Calculated properties

ordered Hf0.25Ti0.25Zr0.5O2 (P-1) was studied in PBE (remark: doubtful: it includes the strain energy of another functional's geometry), where its formation energy referenced to the P21/c phases of HfZrO4 and TiZrO4 equals 8.583 meV/atom.